## gas-phase reaction SiI(CH3)3 → Si(CH2)(CH3)2 + HI
CCSD(T)//PBE0-D3(BJ) results
remark: not checked against measurements
298 K enthalpy of reaction: 306.6 kJ mol⁻¹

## gas-phase reaction Zr(CH3O)(MeCp)2(CH3) → Zr(cyclo[C(CH2)CHCHCHCH])(MeCp)(CH3) + CH3OH
ωB97M(2)//PBE0-D3(BJ) results
remark: not checked against measurements
298 K enthalpy of reaction: 224.7 kJ mol⁻¹